Simulation summary

MoSi2 (I4/mmm), Ir migration by the interstitial mechanism
functional: RPBE on r²SCAN geometries
remark: not checked against measurements; may not be converged with the cell's size
solution energy at the highest saddle (against bulk Ir): 7.16 eV